Relaxed structures from a DFT study of interstitial F at the coincidence interface of Al3Sc(111) with Si-terminated 3C-SiC(111)

They can include metastable forms and reference structures, such as a clean host or a free molecule. Learned potentials proposed many of the starting structures, and made any amorphous part.

A slab (Al72C52FSc24Si52, net moment 1 μB), relaxed in r2SCAN with the first 42 atoms held:
201
Lattice="11.5584 0 0 -5.7792 10.0099 0 0 0 35.03" pbc="T T F"
Si 0.038 0.011 13.966
Si 3.166 0.738 13.956
Si 6.247 1.494 13.966
Si 9.35 2.297 14.007
Si 0.934 3.042 13.97
Si 4.047 3.822 13.999
Si 7.133 4.646 13.97
Si -1.353 5.386 13.966
Si 1.764 6.127 13.999
Si 4.901 6.952 13.999
Si -3.546 7.731 13.956
Si -0.467 8.432 13.956
Si 2.645 9.213 13.97
C 1.39 1.29 14.541
C 4.519 2.018 14.539
C -3.136 5.917 14.541
C -0.034 6.62 14.539
C 6.227 8.263 14.539
C -2.209 8.97 14.476
C 0.899 9.693 14.541
C 9.83 0.523 14.655
C 7.574 2.768 14.655
C -0.912 3.6 14.655
C 2.263 4.312 14.652
C 5.369 5.163 14.652
C 3.079 7.427 14.652
Al 4.756 1.57 16.538
Al -0.542 6.639 16.538
Al 6.497 8.692 16.538
Al 1.865 1.313 16.568
Al 10.68 1.352 16.554
Al 7.867 1.618 16.554
Al -2.055 3.921 16.554
Sc 6.381 3.928 16.563
Sc 0.688 4.052 16.563
Al -3.393 6.317 16.568
Sc 3.642 8.921 16.563
Al 0.681 9.271 16.568
Al 3.391 4.073 16.657
Al 5.011 6.259 16.657
Al 2.309 6.569 16.657
Sc -2.209 8.97 16.673
Si 3.124 0.758 6.498
Si 6.238 1.525 6.497
Si 9.356 2.296 6.505
Si 0.902 3.071 6.503
Si 4.009 3.841 6.5
Si 7.127 4.599 6.501
Si -1.321 5.377 6.502
Si 1.788 6.153 6.501
Si 4.908 6.91 6.5
Si -3.543 7.683 6.498
Si -0.434 8.456 6.501
Si 2.686 9.226 6.498
Si -5.762 9.995 6.501
C 9.798 0.501 7.077
C 1.346 1.277 7.076
C 4.457 2.045 7.072
C 7.576 2.803 7.077
C -0.875 3.586 7.081
C 2.233 4.359 7.08
C 5.351 5.114 7.079
C -3.102 5.888 7.077
C 0.011 6.665 7.079
C 3.132 7.429 7.076
C 6.238 8.199 7.075
C -2.213 8.973 7.071
C 0.904 9.736 7.072
Si 9.798 0.502 8.979
Si 1.347 1.278 8.979
Si 4.459 2.041 8.976
Si 7.572 2.804 8.979
Si -0.878 3.586 8.982
Si 2.235 4.358 8.982
Si 5.348 5.115 8.982
Si -3.103 5.889 8.979
Si 0.012 6.664 8.979
Si 3.133 7.429 8.98
Si 6.239 8.201 8.978
Si -2.21 8.972 8.972
Si 0.906 9.736 8.976
C 4.908 0.243 9.569
C 8.023 1.008 9.582
C -0.433 1.793 9.583
C 2.68 2.564 9.582
C 5.793 3.318 9.583
C 8.898 4.089 9.583
C 0.455 4.87 9.586
C 3.572 5.633 9.59
C 6.675 6.399 9.583
C -1.769 7.172 9.571
C 1.357 7.94 9.582
C 4.465 8.714 9.584
C -3.989 9.489 9.571
Si 4.91 0.235 11.464
Si 8.024 1.012 11.477
Si -0.434 1.792 11.477
Si 2.688 2.557 11.479
Si 5.795 3.309 11.479
Si 8.9 4.087 11.477
Si 0.447 4.87 11.481
Si 3.571 5.634 11.489
Si 6.677 6.408 11.479
Si -1.775 7.174 11.465
Si 1.348 7.937 11.479
Si 4.471 8.721 11.48
Si -3.982 9.493 11.464
C 0.017 0.01 12.07
C 3.135 0.768 12.054
C 6.256 1.513 12.07
C 9.35 2.297 12.102
C 0.894 3.084 12.084
C 4.023 3.842 12.098
C 7.117 4.591 12.084
C -1.341 5.368 12.07
C 1.793 6.138 12.099
C 4.896 6.921 12.099
C -3.556 7.69 12.055
C -0.426 8.444 12.054
C 2.701 9.226 12.084
Al 0.628 2.307 18.893
Sc 3.477 2.3 18.896
Al 6.431 2.309 18.887
Sc 9.352 2.298 18.924
Al 7.925 4.747 18.897
Al -0.738 4.821 18.888
Sc 6.506 7.219 18.894
Sc 0.731 7.383 18.9
Al 2.163 9.848 18.891
Al 5.022 9.771 18.886
Al 2.079 4.806 18.96
Al 5.036 4.754 18.96
Al -2.155 7.299 18.953
Al 3.601 7.34 18.958
Al -3.68 9.759 18.952
Al -0.786 9.853 18.951
Sc 0.668 0.623 21.25
Sc 6.468 0.644 21.249
Al 3.559 0.629 21.297
Al 9.355 0.623 21.28
Al -0.756 3.138 21.281
Al 2.107 3.133 21.279
Al 5.009 3.127 21.285
Al 7.9 3.134 21.28
Sc -2.192 5.627 21.257
Al 0.685 5.649 21.295
Sc 3.572 5.634 21.266
Al 6.47 5.615 21.279
Al -3.64 8.125 21.293
Al 5.027 8.127 21.286
Al -0.756 8.151 21.299
Al 2.141 8.153 21.282
Al -0.766 1.462 23.641
Al 2.126 1.46 23.643
Al 5.025 1.462 23.643
Al 7.904 1.471 23.639
Al -2.201 3.967 23.643
Al 3.577 3.952 23.632
Al -3.643 6.465 23.65
Al 5.016 6.465 23.632
Al -5.1 8.968 23.633
Al 0.682 8.973 23.648
Sc 3.57 8.973 23.649
Sc 0.68 3.962 23.651
Sc 6.471 3.971 23.654
Al -0.762 6.466 23.663
Al 2.124 6.468 23.651
Sc -2.206 8.961 23.679
Sc 6.436 7.306 25.94
Sc 3.59 2.284 25.98
Al 6.475 2.345 26.042
Sc 9.35 2.297 25.968
Al 2.147 4.777 26.004
Al 5.054 4.783 26.04
Sc 0.673 7.298 26.015
Al 3.566 7.337 26.045
Al -3.656 9.802 26.035
Al -0.762 9.819 26.019
Al 2.145 9.794 26.042
Al 4.976 9.798 26.039
Al 0.689 2.348 26.059
Al -0.756 4.788 26.06
Al 7.904 4.809 26.082
Al -2.216 7.354 26.121
Sc 0.661 0.651 28.324
Sc 6.474 0.663 28.318
Al 0.826 5.452 28.331
Sc 3.607 5.628 28.322
Al -3.776 8.198 28.392
Al 3.574 0.584 28.499
Al 9.348 0.62 28.505
Al -0.75 3.141 28.49
Al 2.17 3.099 28.524
Al 5.066 3.164 28.499
Al 7.902 3.165 28.506
Al 6.483 5.626 28.486
Sc -2.162 5.696 28.466
Al 2.135 8.159 28.5
Al 4.966 8.168 28.5
Al -0.734 8.274 28.532
F -1.188 7.038 29.776

A slab (Al72C52FSc24Si52, net moment 1 μB), relaxed in r2SCAN with the first 42 atoms held:
201
Lattice="11.5584 0 0 -5.7792 10.0099 0 0 0 35.03" pbc="T T F"
Si 0.038 0.011 13.966
Si 3.166 0.738 13.956
Si 6.247 1.494 13.966
Si 9.35 2.297 14.007
Si 0.934 3.042 13.97
Si 4.047 3.822 13.999
Si 7.133 4.646 13.97
Si -1.353 5.386 13.966
Si 1.764 6.127 13.999
Si 4.901 6.952 13.999
Si -3.546 7.731 13.956
Si -0.467 8.432 13.956
Si 2.645 9.213 13.97
C 1.39 1.29 14.541
C 4.519 2.018 14.539
C -3.136 5.917 14.541
C -0.034 6.62 14.539
C 6.227 8.263 14.539
C -2.209 8.97 14.476
C 0.899 9.693 14.541
C 9.83 0.523 14.655
C 7.574 2.768 14.655
C -0.912 3.6 14.655
C 2.263 4.312 14.652
C 5.369 5.163 14.652
C 3.079 7.427 14.652
Al 4.756 1.57 16.538
Al -0.542 6.639 16.538
Al 6.497 8.692 16.538
Al 1.865 1.313 16.568
Al 10.68 1.352 16.554
Al 7.867 1.618 16.554
Al -2.055 3.921 16.554
Sc 6.381 3.928 16.563
Sc 0.688 4.052 16.563
Al -3.393 6.317 16.568
Sc 3.642 8.921 16.563
Al 0.681 9.271 16.568
Al 3.391 4.073 16.657
Al 5.011 6.259 16.657
Al 2.309 6.569 16.657
Sc -2.209 8.97 16.673
Si 3.124 0.758 6.498
Si 6.238 1.525 6.497
Si 9.356 2.296 6.505
Si 0.902 3.071 6.503
Si 4.009 3.841 6.501
Si 7.128 4.599 6.502
Si -1.32 5.377 6.503
Si 1.788 6.153 6.501
Si 4.908 6.91 6.5
Si -3.543 7.683 6.499
Si -0.434 8.456 6.501
Si 2.686 9.226 6.498
Si -5.762 9.995 6.501
C 9.798 0.501 7.078
C 1.346 1.277 7.076
C 4.457 2.045 7.072
C 7.576 2.803 7.077
C -0.875 3.586 7.081
C 2.233 4.359 7.08
C 5.351 5.114 7.079
C -3.101 5.888 7.077
C 0.011 6.665 7.079
C 3.132 7.429 7.076
C 6.238 8.199 7.076
C -2.212 8.973 7.071
C 0.904 9.736 7.073
Si 9.798 0.502 8.979
Si 1.347 1.278 8.979
Si 4.459 2.041 8.976
Si 7.572 2.804 8.979
Si -0.878 3.586 8.982
Si 2.235 4.358 8.982
Si 5.348 5.115 8.982
Si -3.103 5.889 8.979
Si 0.012 6.664 8.98
Si 3.133 7.429 8.98
Si 6.239 8.201 8.978
Si -2.21 8.972 8.972
Si 0.906 9.736 8.976
C 4.908 0.243 9.569
C 8.023 1.008 9.582
C -0.432 1.793 9.583
C 2.68 2.564 9.582
C 5.793 3.318 9.583
C 8.898 4.089 9.583
C 0.456 4.87 9.586
C 3.573 5.633 9.59
C 6.675 6.399 9.583
C -1.769 7.172 9.571
C 1.357 7.94 9.582
C 4.465 8.714 9.584
C -3.988 9.489 9.571
Si 4.91 0.235 11.464
Si 8.024 1.012 11.477
Si -0.434 1.792 11.477
Si 2.688 2.557 11.479
Si 5.795 3.309 11.479
Si 8.9 4.087 11.477
Si 0.447 4.87 11.481
Si 3.571 5.634 11.489
Si 6.677 6.408 11.48
Si -1.775 7.174 11.465
Si 1.348 7.937 11.479
Si 4.471 8.721 11.48
Si -3.982 9.493 11.465
C 0.017 0.01 12.07
C 3.135 0.768 12.054
C 6.256 1.513 12.07
C 9.35 2.297 12.102
C 0.894 3.084 12.084
C 4.023 3.842 12.098
C 7.117 4.591 12.084
C -1.341 5.368 12.07
C 1.793 6.138 12.099
C 4.896 6.921 12.099
C -3.556 7.69 12.055
C -0.426 8.444 12.054
C 2.701 9.226 12.084
Al 0.629 2.307 18.895
Sc 3.477 2.301 18.898
Al 6.431 2.308 18.886
Sc 9.352 2.297 18.923
Al 7.924 4.747 18.897
Al -0.738 4.82 18.888
Sc 6.506 7.218 18.894
Sc 0.73 7.383 18.898
Al 2.163 9.848 18.891
Al 5.023 9.771 18.887
Al 2.08 4.806 18.961
Al 5.036 4.755 18.959
Al -2.155 7.299 18.952
Al 3.601 7.341 18.959
Al -3.681 9.76 18.952
Al -0.786 9.853 18.951
Sc 6.468 0.645 21.248
Sc 0.669 0.623 21.253
Al 3.559 0.629 21.296
Al 9.356 0.622 21.278
Al -0.756 3.137 21.282
Al 2.109 3.134 21.286
Al 5.008 3.128 21.287
Al 7.902 3.133 21.281
Sc -2.192 5.625 21.253
Al 0.686 5.646 21.294
Sc 3.575 5.635 21.265
Al 6.471 5.614 21.28
Al -3.64 8.125 21.293
Al 5.03 8.127 21.287
Al -0.755 8.15 21.296
Al 2.143 8.153 21.278
Al -0.767 1.46 23.64
Al 2.127 1.46 23.648
Al 5.016 1.467 23.643
Al 7.904 1.467 23.635
Al -2.203 3.964 23.638
Al 3.575 3.96 23.641
Al -3.645 6.466 23.643
Al 2.129 6.469 23.638
Al 5.022 6.463 23.638
Al -5.096 8.966 23.642
Al 0.682 8.979 23.638
Sc 3.573 8.972 23.647
Sc 0.677 3.965 23.667
Sc 6.471 3.969 23.657
Al -0.764 6.466 23.653
Sc -2.207 8.964 23.675
Sc 3.574 2.298 25.993
Al 6.462 2.333 26.047
Sc 9.347 2.291 25.961
Al 2.138 4.788 26.009
Al 5.052 4.78 26.047
Sc 0.69 7.306 25.976
Al 3.577 7.329 26.038
Sc 6.457 7.299 25.961
Al -0.765 9.82 26.012
Al 2.153 9.794 26.038
Al 4.983 9.784 26.045
Al 0.678 2.325 26.064
Al -0.736 4.787 26.087
Al 7.898 4.792 26.064
Al -2.204 7.328 26.09
Al -3.627 9.785 26.065
Sc 0.671 0.621 28.331
Sc 6.458 0.636 28.321
Sc 3.578 5.623 28.319
Sc -2.208 5.63 28.401
Al 0.764 5.556 28.432
Al -0.789 8.242 28.431
Al 3.563 0.603 28.54
Al 9.344 0.595 28.504
Al -0.758 3.098 28.47
Al 2.101 3.135 28.539
Al 5.046 3.146 28.514
Al 7.882 3.136 28.504
Al 6.456 5.609 28.506
Al 4.986 8.143 28.499
Al -3.672 8.152 28.469
Al 2.157 8.152 28.454
F -0.612 6.544 29.531

A slab (Al72C52FSc24Si52, net moment 1 μB), relaxed in r2SCAN with the first 42 atoms held:
201
Lattice="11.5584 0 0 -5.7792 10.0099 0 0 0 35.03" pbc="T T F"
Si 0.038 0.011 13.966
Si 3.166 0.738 13.956
Si 6.247 1.494 13.966
Si 9.35 2.297 14.007
Si 0.934 3.042 13.97
Si 4.047 3.822 13.999
Si 7.133 4.646 13.97
Si -1.353 5.386 13.966
Si 1.764 6.127 13.999
Si 4.901 6.952 13.999
Si -3.546 7.731 13.956
Si -0.467 8.432 13.956
Si 2.645 9.213 13.97
C 1.39 1.29 14.541
C 4.519 2.018 14.539
C -3.136 5.917 14.541
C -0.034 6.62 14.539
C 6.227 8.263 14.539
C -2.209 8.97 14.476
C 0.899 9.693 14.541
C 9.83 0.523 14.655
C 7.574 2.768 14.655
C -0.912 3.6 14.655
C 2.263 4.312 14.652
C 5.369 5.163 14.652
C 3.079 7.427 14.652
Al 4.756 1.57 16.538
Al -0.542 6.639 16.538
Al 6.497 8.692 16.538
Al 1.865 1.313 16.568
Al 10.68 1.352 16.554
Al 7.867 1.618 16.554
Al -2.055 3.921 16.554
Sc 6.381 3.928 16.563
Sc 0.688 4.052 16.563
Al -3.393 6.317 16.568
Sc 3.642 8.921 16.563
Al 0.681 9.271 16.568
Al 3.391 4.073 16.657
Al 5.011 6.259 16.657
Al 2.309 6.569 16.657
Sc -2.209 8.97 16.673
Si 3.124 0.758 6.498
Si 6.238 1.525 6.497
Si 9.356 2.296 6.505
Si 0.903 3.071 6.503
Si 4.009 3.841 6.501
Si 7.128 4.599 6.502
Si -1.32 5.377 6.502
Si 1.789 6.153 6.501
Si 4.908 6.91 6.5
Si -3.543 7.683 6.499
Si -0.434 8.456 6.501
Si 2.686 9.226 6.498
Si -5.762 9.995 6.501
C 9.798 0.501 7.078
C 1.346 1.277 7.076
C 4.457 2.045 7.072
C 7.576 2.803 7.077
C -0.875 3.586 7.081
C 2.233 4.359 7.08
C 5.351 5.114 7.079
C -3.101 5.888 7.077
C 0.011 6.665 7.079
C 3.132 7.429 7.076
C 6.238 8.199 7.076
C -2.212 8.973 7.071
C 0.904 9.736 7.073
Si 9.798 0.502 8.979
Si 1.347 1.277 8.979
Si 4.459 2.041 8.976
Si 7.572 2.804 8.979
Si -0.878 3.586 8.982
Si 2.235 4.358 8.983
Si 5.348 5.115 8.982
Si -3.103 5.889 8.979
Si 0.012 6.664 8.98
Si 3.133 7.429 8.98
Si 6.239 8.201 8.978
Si -2.21 8.972 8.972
Si 0.906 9.736 8.976
C 4.908 0.243 9.569
C 8.023 1.008 9.582
C -0.432 1.793 9.583
C 2.68 2.564 9.582
C 5.793 3.318 9.583
C 8.898 4.089 9.583
C 0.456 4.87 9.586
C 3.573 5.633 9.59
C 6.675 6.399 9.583
C -1.769 7.172 9.571
C 1.357 7.939 9.582
C 4.465 8.714 9.584
C -3.988 9.489 9.571
Si 4.91 0.235 11.464
Si 8.024 1.012 11.477
Si -0.434 1.792 11.477
Si 2.688 2.557 11.479
Si 5.795 3.309 11.479
Si 8.9 4.087 11.477
Si 0.447 4.87 11.481
Si 3.571 5.634 11.489
Si 6.677 6.408 11.48
Si -1.775 7.173 11.465
Si 1.348 7.937 11.479
Si 4.471 8.721 11.48
Si -3.982 9.493 11.464
C 0.017 0.01 12.07
C 3.135 0.768 12.054
C 6.256 1.513 12.07
C 9.35 2.297 12.102
C 0.894 3.083 12.084
C 4.023 3.842 12.098
C 7.117 4.591 12.084
C -1.341 5.368 12.07
C 1.794 6.138 12.099
C 4.897 6.921 12.099
C -3.556 7.689 12.055
C -0.425 8.444 12.054
C 2.701 9.226 12.084
Al 0.628 2.306 18.892
Sc 3.477 2.3 18.896
Al 6.431 2.31 18.888
Sc 9.351 2.297 18.923
Al 7.925 4.747 18.893
Al -0.738 4.82 18.886
Sc 6.506 7.219 18.899
Al -2.154 7.298 18.948
Sc 0.731 7.384 18.895
Al -3.682 9.76 18.949
Al 2.163 9.847 18.894
Al 5.022 9.772 18.888
Al -0.786 9.853 18.949
Al 2.08 4.807 18.964
Al 5.035 4.755 18.962
Al 3.601 7.34 18.962
Sc 0.67 0.623 21.249
Sc 6.465 0.645 21.249
Sc -2.196 5.625 21.248
Al 3.558 0.628 21.29
Al 9.356 0.624 21.287
Al -0.755 3.138 21.276
Al 2.106 3.136 21.28
Al 5.008 3.128 21.288
Al 7.9 3.132 21.278
Sc 3.576 5.637 21.275
Al 6.468 5.615 21.284
Al 0.686 5.651 21.289
Al -3.644 8.125 21.292
Al -0.757 8.15 21.287
Al 5.027 8.129 21.297
Al 2.143 8.154 21.282
Al -0.758 1.459 23.64
Al 2.12 1.463 23.643
Al 5.015 1.465 23.644
Al 7.907 1.468 23.638
Al -2.198 3.954 23.629
Al 3.573 3.966 23.645
Al -0.766 6.467 23.633
Al 2.129 6.469 23.648
Al -5.097 8.965 23.648
Al 0.678 8.975 23.634
Sc 0.688 3.97 23.654
Sc 6.461 3.964 23.651
Al -3.65 6.464 23.652
Al 5.018 6.465 23.662
Sc -2.209 8.971 23.657
Sc 3.571 8.963 23.67
Sc 0.655 7.307 25.94
Al 0.695 2.346 26.044
Sc 3.569 2.296 25.966
Sc 9.369 2.285 25.982
Al -0.728 4.784 26.039
Al 7.925 4.778 26.004
Al -2.214 7.335 26.047
Sc 6.451 7.297 26.014
Al -3.636 9.793 26.044
Al -0.804 9.799 26.042
Al 2.121 9.802 26.034
Al 5.015 9.818 26.015
Al 6.467 2.346 26.055
Al 2.123 4.809 26.08
Al 5.023 4.788 26.06
Al 3.561 7.355 26.118
Sc 0.691 0.662 28.318
Sc 6.439 0.651 28.323
Al 6.604 5.454 28.331
Sc -2.174 5.627 28.322
Al 1.998 8.198 28.392
Al 3.566 0.621 28.505
Al 9.351 0.584 28.5
Al 5.027 3.141 28.487
Al 7.947 3.1 28.526
Al -0.714 3.163 28.5
Al 2.121 3.163 28.505
Al 0.701 5.623 28.485
Sc 3.613 5.697 28.464
Al -3.646 8.157 28.502
Al -0.816 8.169 28.502
Al 5.043 8.273 28.532
F 4.586 7.037 29.776

A slab (Al72C52FSc24Si52, net moment 11.8 μB), relaxed in r2SCAN with the first 42 atoms held:
201
Lattice="11.5584 0 0 -5.7792 10.0099 0 0 0 35.03" pbc="T T F"
Si 0.038 0.011 13.966
Si 3.166 0.738 13.956
Si 6.247 1.494 13.966
Si 9.35 2.297 14.007
Si 0.934 3.042 13.97
Si 4.047 3.822 13.999
Si 7.133 4.646 13.97
Si -1.353 5.386 13.966
Si 1.764 6.127 13.999
Si 4.901 6.952 13.999
Si -3.546 7.731 13.956
Si -0.467 8.432 13.956
Si 2.645 9.213 13.97
C 1.39 1.29 14.541
C 4.519 2.018 14.539
C -3.136 5.917 14.541
C -0.034 6.62 14.539
C 6.227 8.263 14.539
C -2.209 8.97 14.476
C 0.899 9.693 14.541
C 9.83 0.523 14.655
C 7.574 2.768 14.655
C -0.912 3.6 14.655
C 2.263 4.312 14.652
C 5.369 5.163 14.652
C 3.079 7.427 14.652
Al 4.756 1.57 16.538
Al -0.542 6.639 16.538
Al 6.497 8.692 16.538
Al 1.865 1.313 16.568
Al 10.68 1.352 16.554
Al 7.867 1.618 16.554
Al -2.055 3.921 16.554
Sc 6.381 3.928 16.563
Sc 0.688 4.052 16.563
Al -3.393 6.317 16.568
Sc 3.642 8.921 16.563
Al 0.681 9.271 16.568
Al 3.391 4.073 16.657
Al 5.011 6.259 16.657
Al 2.309 6.569 16.657
Sc -2.209 8.97 16.673
F 9.35 2.297 4.909
Si 3.127 0.759 6.491
Si 6.239 1.524 6.494
Si 9.35 2.297 6.507
Si 0.902 3.071 6.494
Si 4.013 3.837 6.495
Si 7.125 4.605 6.495
Si -1.322 5.378 6.494
Si 1.794 6.149 6.495
Si 4.905 6.915 6.495
Si -3.544 7.687 6.492
Si -0.429 8.456 6.491
Si 2.685 9.226 6.495
Si -5.762 9.999 6.494
C 9.793 0.518 7.072
C 1.35 1.275 7.076
C 4.46 2.041 7.077
C 7.588 2.802 7.072
C -0.89 3.57 7.072
C 2.235 4.354 7.081
C 5.347 5.117 7.081
C -3.102 5.89 7.076
C 0.015 6.66 7.077
C 3.13 7.43 7.081
C 6.237 8.2 7.077
C -2.208 8.97 7.069
C 0.906 9.737 7.076
Si 9.799 0.501 8.978
Si 1.349 1.276 8.979
Si 4.459 2.039 8.978
Si 7.569 2.806 8.978
Si -0.877 3.584 8.978
Si 2.236 4.355 8.982
Si 5.346 5.117 8.982
Si -3.103 5.888 8.979
Si 0.013 6.662 8.978
Si 3.13 7.429 8.982
Si 6.24 8.201 8.978
Si -2.208 8.97 8.971
Si 0.908 9.737 8.979
C 4.908 0.241 9.57
C 8.024 1.01 9.582
C -0.431 1.792 9.582
C 2.681 2.563 9.583
C 5.793 3.318 9.581
C 8.898 4.089 9.582
C 0.454 4.867 9.581
C 3.571 5.634 9.591
C 6.675 6.399 9.583
C -1.768 7.171 9.57
C 1.356 7.94 9.583
C 4.465 8.716 9.581
C -3.987 9.488 9.57
Si 4.91 0.235 11.464
Si 8.025 1.013 11.477
Si -0.433 1.792 11.477
Si 2.688 2.557 11.479
Si 5.795 3.31 11.479
Si 8.9 4.087 11.477
Si 0.446 4.869 11.479
Si 3.571 5.634 11.489
Si 6.677 6.408 11.479
Si -1.775 7.173 11.464
Si 1.347 7.937 11.48
Si 4.471 8.722 11.479
Si -3.982 9.493 11.464
C 0.017 0.01 12.069
C 3.135 0.768 12.053
C 6.256 1.513 12.069
C 9.35 2.297 12.101
C 0.894 3.084 12.083
C 4.024 3.842 12.097
C 7.117 4.591 12.083
C -1.341 5.368 12.069
C 1.793 6.138 12.097
C 4.896 6.922 12.097
C -3.556 7.689 12.053
C -0.426 8.444 12.053
C 2.701 9.227 12.083
Al 0.628 2.307 18.894
Sc 3.477 2.301 18.897
Al 6.431 2.31 18.889
Sc 9.351 2.297 18.924
Al 7.925 4.748 18.894
Al -0.737 4.821 18.887
Sc 6.506 7.219 18.896
Sc 0.731 7.383 18.896
Al 2.163 9.848 18.893
Al 5.023 9.772 18.888
Al 2.08 4.807 18.961
Al 5.036 4.755 18.961
Al -2.154 7.299 18.951
Al 3.601 7.341 18.961
Al -3.682 9.76 18.951
Al -0.785 9.853 18.951
Sc -2.194 5.624 21.25
Sc 0.669 0.624 21.25
Al 3.559 0.628 21.293
Sc 6.466 0.645 21.25
Al 9.356 0.623 21.282
Al -0.757 3.137 21.283
Al 2.108 3.135 21.282
Al 5.006 3.127 21.29
Al 7.902 3.132 21.282
Al 0.686 5.648 21.291
Sc 3.574 5.634 21.268
Al 6.47 5.614 21.282
Al -3.642 8.124 21.293
Al -0.754 8.15 21.293
Al 5.03 8.127 21.292
Al 2.143 8.153 21.282
Al -0.762 1.461 23.643
Al 2.124 1.458 23.648
Al 5.019 1.464 23.647
Al 7.907 1.466 23.642
Al -2.201 3.966 23.643
Al 3.573 3.965 23.645
Al -3.644 6.467 23.648
Al -0.759 6.469 23.646
Al 2.13 6.471 23.646
Al 5.022 6.468 23.645
Al -5.094 8.97 23.646
Al 0.684 8.978 23.647
Sc 0.685 3.965 23.654
Sc 6.466 3.966 23.654
Sc -2.204 8.971 23.663
Sc 3.574 8.973 23.655
Sc 3.575 2.298 25.976
Sc 9.355 2.298 25.978
Sc 0.686 7.303 25.977
Sc 6.466 7.303 25.977
Al 0.685 2.327 26.053
Al 6.464 2.325 26.05
Al -0.735 4.787 26.05
Al 2.106 4.786 26.052
Al 5.046 4.786 26.051
Al 7.885 4.786 26.053
Al -2.204 7.331 26.055
Al 3.575 7.333 26.052
Al -3.625 9.791 26.054
Al -0.783 9.793 26.054
Al 2.155 9.791 26.052
Al 4.996 9.792 26.051
Sc 0.686 0.631 28.339
Sc 6.466 0.63 28.338
Sc -2.203 5.634 28.338
Sc 3.577 5.636 28.336
Al 3.577 0.604 28.504
Al 9.356 0.603 28.504
Al -0.734 3.145 28.502
Al 2.11 3.146 28.501
Al 5.043 3.146 28.5
Al 7.887 3.147 28.502
Al 0.689 5.609 28.501
Al 6.468 5.611 28.504
Al -3.625 8.149 28.501
Al 2.152 8.149 28.502
Al -0.78 8.151 28.5
Al 4.998 8.151 28.5
